Calculated properties

interstitial H near the interface of SiO2 on Si(001) under 1.5% biaxial tension (amorphous SiO2 layer, 5.5 Å away from interface 1, bonded to 1 oxygen when the charge is +1 and to 1 silicon when it is -1) was studied in HISS (remark: one site in one model; one charge is only metastable; the same calculation in HSE06 missed its lab check), where its transition level above valence band of Si (+1/0) equals 1.65 eV.